Calculated properties

formula; theory; interlayer binding energy [meV/Å²]; vertical distance between the layers [Å]; interface dipole [eV]
tungsten ditelluride/Mo0.25W0.75Te2 van der Waals heterostructure; r²SCAN+rVV10; 17.22; 3.913; -0.032